Simulation summary

1. GaAl4As3Sb2 (I-4m2), (100) surface, 4.2 Å film: PBEsol electron affinity (EA) 3.89 eV
2. SeO2 (P212121), N substituting for O (1-fold site), 1 in 16: PBEsol+D3(BJ) total magnetization of the cell 1 Bohr magnetons, largest local magnetic moment (spin contribution) 0.705 Bohr magnetons
3. CdMg2S2Se (Cm): r2SCAN Debye temperature ΘD from the average sound velocity 267.4 K
4. In4P2AsSb (P-4m2): HSEsol calculated widest DOS gap near the Fermi level EF 0.575 eV, calculated energy gap between occupied and unoccupied states 0.575 eV
5. Cs2TlCl5 (1 0 0) (I4mm), 11.6 Å film: r²SCAN+SOC (remark: doubtful: it includes the strain energy of another functional's geometry) surface energy per unit area 0.11 J/m2
6. AlVO4 (C2/m), (001) surface, 18.1 Å film: r2SCAN electron affinity (EA) 4.93 eV
7. ordered Hg0.75Zn0.25Te (I-42m): SevenNet-0 (machine-learned potential) formation energy per atom -0.26 eV per atom
8. RbKPtTe2 (Imm2): LDA calculated widest DOS gap near the Fermi level EF 0.726 eV, calculated energy gap between occupied and unoccupied states 0.726 eV